{"compound": "insertion BCl + H₃Si–SiH₂CH₃ → H₃Si–BCl–SiH₂CH₃", "method": "CCSD(T) (Psi4, basis: cc-pV(T+d)Z)", "insertion barrier relative to separated reactants [kJ/mol]": 62.80}